DFT results

trigonal Bi₂Ge₂S₅ in #164; r²SCAN+D4; density: 5.65 g/cm³; energy above competing phases: 90 meV/atom
chalcopyrite cadmium silicon arsenide in #122; r2SCAN meta-GGA; density: 5.03 g/cm³; energy above competing phases: -48 meV/atom; cohesive energy: 3.07 eV/atom [expt.: density 5.117 g/cm³ (chalcopyrite, X-ray)]
triclinic copper tungstate; r²SCAN+U; density: 7.73 g/cm³; energy above competing phases: -7 meV/atom [expt.: density 7.5 g/cm³ (298 K)]
LaBiOS2 in P4/nmm; r²SCAN+rVV10; density: 6.26 g/cm³; energy above competing phases: -5 meV/atom; cohesive energy: 5.12 eV/atom
cubic intermetallic Ti₂NbZn in #225; r2SCAN meta-GGA; density: 6.47 g/cm³; energy above competing phases: 87 meV/atom; cohesive energy: 4.37 eV/atom; states at Fermi level: 0.99 per eV per atom
rhombohedral YCl (yttrium monochloride) in #166; r²SCAN+rVV10; density: 3.73 g/cm³; energy above competing phases: 42 meV/atom; cohesive energy: 4.64 eV/atom; states at Fermi level: 0.57 per eV per atom
orthorhombic cadmium arsenide (CdAs) in #61; r2SCAN meta-GGA; density: 6.50 g/cm³; energy above competing phases: 11 meV/atom; cohesive energy: 2.12 eV/atom [expt.: density 6.63 g/cm³ (orthorhombic)]
tetragonal CaH (calcium monohydride) in #129; rev-vdW-DF2; density: 1.67 g/cm³; energy above competing phases: 27 meV/atom; states at Fermi level: 0.49 per eV per atom
tetragonal intermetallic MnCo₂Ga₃ in #123, non-spin-polarized; r2SCAN meta-GGA; density: 9.04 g/cm³; cohesive energy: 3.52 eV/atom; states at Fermi level: 1.045 per eV per atom
triclinic Co₈RuGe₈Te₇ in #1; r2SCAN meta-GGA; density: 8.13 g/cm³; energy above competing phases: 172 meV/atom; cohesive energy: 3.78 eV/atom
Sc2O in I41/amd; r2SCAN meta-GGA; density: 3.78 g/cm³; energy above competing phases: 0 meV/atom; cohesive energy: 5.77 eV/atom; states at Fermi level: 0.50 per eV per atom
monoclinic calcium vanadium oxide (CaV₅O₇) in #4; r²SCAN+U; density: 5.00 g/cm³; energy above competing phases: 17 meV/atom
trigonal Al₇₂SbO₇₂N₂₃ in #156; r2SCAN meta-GGA; density: 3.80 g/cm³; energy above competing phases: 111 meV/atom; cohesive energy: 6.13 eV/atom
cubic lithium aluminum oxide (LiAl₅O₈) in #216; r²SCAN+rVV10; density: 3.62 g/cm³; energy above competing phases: 41 meV/atom; cohesive energy: 6.33 eV/atom [expt.: LiAl5O8 (ζ (cubic), Fd-3m): density 3.61 g/cm³]
orthorhombic lanthanum platinum silicide (LaPtSi₂) in #63; r2SCAN meta-GGA; density: 8.23 g/cm³; energy above competing phases: -23 meV/atom; cohesive energy: 5.84 eV/atom; states at Fermi level: 0.33 per eV per atom
monoclinic Mg₂Cd₂Te₃Se in #5; r2SCAN meta-GGA; density: 4.68 g/cm³; energy above competing phases: 38 meV/atom; cohesive energy: 2.74 eV/atom
beta-NaFeO2-type magnesium silicon nitride; r2SCAN meta-GGA; density: 3.15 g/cm³; energy above competing phases: -215 meV/atom; cohesive energy: 5.36 eV/atom [expt.: density 3.12 g/cm³ (X-ray density, X-ray powder diffraction)]
Ruddlesden-Popper Sr₂FeO₄; r2SCAN meta-GGA; density: 5.37 g/cm³; energy above competing phases: -22 meV/atom; cohesive energy: 5.33 eV/atom; states at Fermi level: 0.11 per eV per atom
Sc17NbMo3O36 in P1; r2SCAN meta-GGA; density: 4.45 g/cm³; energy above competing phases: 17 meV/atom; cohesive energy: 6.86 eV/atom
triclinic Nd₂(C₄H₄O₄)₂(C₂O₄)·2H₂O in #2; r²SCAN+rVV10; density: 2.90 g/cm³; energy above competing phases: 89 meV/atom
cubic Laves phase TaBe₂, non-spin-polarized; r2SCAN meta-GGA; density: 9.59 g/cm³; cohesive energy: 5.40 eV/atom; states at Fermi level: 0.412 per eV per atom [expt.: TaBe2 (Fd-3m): density 8.95 g/cm³ (given as specific gravity)]
cubic Ag₃Sn₂Ge₃P₆ in #217; r2SCAN meta-GGA; density: 5.47 g/cm³; energy above competing phases: -12 meV/atom; cohesive energy: 3.43 eV/atom
orthorhombic intermetallic CaAu₃Sn₂ in #62; r2SCAN meta-GGA; density: 9.97 g/cm³; energy above competing phases: 57 meV/atom; cohesive energy: 3.56 eV/atom; states at Fermi level: 0.39 per eV per atom
orthorhombic Ba₂PbO₄ (barium orthoplumbate) in #55; r2SCAN meta-GGA; density: 7.23 g/cm³; energy above competing phases: 65 meV/atom; cohesive energy: 4.74 eV/atom [expt.: Ba2PbO4 (tetragonal, I4/mmm): density 7.34 g/cm³]
Sm2MgS4 in Fd-3m; r2SCAN meta-GGA; density: 4.14 g/cm³; energy above competing phases: 60 meV/atom
orthorhombic yttrium iridium oxide (Y₂IrO₆) in #19; r2SCAN meta-GGA; density: 6.57 g/cm³; energy above competing phases: 11 meV/atom; cohesive energy: 6.10 eV/atom
rhombohedral lanthanum magnesium nickel oxide (La₂MgNiO₆) in #148; r²SCAN+rVV10; density: 6.72 g/cm³; energy above competing phases: -54 meV/atom; cohesive energy: 6.13 eV/atom
TbNiSi2 in Cmcm; r2SCAN meta-GGA; density: 7.03 g/cm³; energy above competing phases: -31 meV/atom; states at Fermi level: 0.35 per eV per atom
monoclinic iron germanide (Fe₅Ge) in #12; r2SCAN meta-GGA; density: 8.15 g/cm³; energy above competing phases: -10 meV/atom; cohesive energy: 4.61 eV/atom; states at Fermi level: 0.41 per eV per atom
beta-zirconium monosilicide; GGA-PBEsol; density: 5.75 g/cm³; energy above competing phases: -100 meV/atom; states at Fermi level: 0.25 per eV per atom [expt.: ZrSi (phase not stated): density 5.56 g/cm³ (X-ray)]
monoclinic Cu₁₆MnFe₈Si₇Se₃₂ in #5; r2SCAN meta-GGA; density: 5.21 g/cm³; energy above competing phases: 31 meV/atom; cohesive energy: 3.76 eV/atom; states at Fermi level: 0.22 per eV per atom
1T-tantalum disulfide; vdW-DF-cx; density: 7.24 g/cm³; energy above competing phases: 23 meV/atom; states at Fermi level: 0.48 per eV per atom [expt.: density 7.1 g/cm³ (1s, pycnometry)]